First-principles data

Q: What does DFT-PBE give for a neutral Va$_{\mathrm{N}}$ center (next to 6 Nb) in hexagonal TaNb$_2$N$_3$ (P-6m2) (24-atom supercell, elemental reference states) (remark: doubtful: it includes the strain energy of another functional's geometry)?
A: The ΔE$_f$ is 4.8 eV.

Q: What does DFT (LDA) give for a neutral Va$_{\mathrm{O}}$ center in 2H-AuAlO$_2$ (32-atom supercell, elemental reference states) (remark: doubtful: it includes the strain energy of another functional's geometry)?
A: The ΔE$_f$ is 4.7 eV.

Q: What does DFT-PBE give for a neutral Va$_{\mathrm{Ta}}$ center (site 3 of 3) in tetragonal Ta$_3$Al$_5$ (P4/mmm) (supercell size: 32 atoms, chemical potential limit: Al-rich)?
A: The ΔE$_f$ is 0.2 eV.

Q: What does BLYP give for a neutral Va$_{\mathrm{Cd}}$ center in defect chalcopyrite CdGa$_2$Se$_4$ (35-atom supercell, elemental reference states) (remark: doubtful: it includes the strain energy of another functional's geometry)?
A: The ΔE$_f$ is 2.3 eV.

Task: estimate the DFT-r2SCAN result for a neutral Va$_{\mathrm{Mg}}$ center in triclinic MgH$_2$MoO$_5$ (P-1) (36-atom supercell, elemental reference states) (remark: doubtful: it includes the strain energy of another functional's geometry).
Answer: ΔE$_f$ 9.6 eV

Task: estimate the PET-MAD-S 1.6+D3(BJ) (machine-learned potential) result for a neutral Va$_{\mathrm{S}}$ center (site 4 of 4) in trigonal SnSSe (P3m1) (36-atom supercell, elemental reference states).
Answer: ΔE$_f$ 1.8 eV

Task: estimate the r2SCAN+D3(BJ) result for a neutral Se$_{\mathrm{Sb}}$ center (site 2 of 4) in monoclinic Sb$_6$SeTe$_8$ (Cm) (30-atom supercell, elemental reference states).
Answer: ΔE$_f$ 1.0 eV

Task: estimate the DFT-r2SCAN result for a neutral Ge$_{\mathrm{i}}$ center in cubic ordered Ge$_{0.125}$Si$_{0.875}$ (P-43m) (supercell size: 32 atoms, chemical potential limit: Ge-rich) (remark: doubtful: it includes the strain energy of another functional's geometry).
Answer: ΔE$_f$ 4.4 eV

Task: estimate the DFT-PBEsol result for a neutral Ge$_{\mathrm{Rh}}$ center in orthorhombic LaRhGe$_3$ (Fmm2) (biaxially strained by +1.2% in the (110) plane (ordered-cell indices), supercell of 25 atoms, chemical potentials of the pure elements).
Answer: ΔE$_f$ 2.9 eV

Task: estimate the MACE-MPA-0 (machine-learned potential) result for a neutral Ge-on-I antisite (site 2 of 2) in TlGeI3 (Cmcm) (30-atom cell, from the pure elements).
Answer: ΔE$_f$ 2.6 eV

Q: What does DFT-PBEsol give for a neutral Va$_{\mathrm{Zr}}$ center in tetragonal ordered Hf$_{0.5}$Zr$_{0.5}$O$_2$ (P-4m2) (24-atom supercell, elemental reference states)?
A: The ΔE$_f$ is 16.5 eV.

Q: What does DFT-r2SCAN give for a neutral O vacancy (site 4 of 8) in HfTi3O8 (Cm) (36-atom cell, from the pure elements) (remark: doubtful: it includes the strain energy of another functional's geometry)?
A: The ΔE$_f$ is 6.2 eV.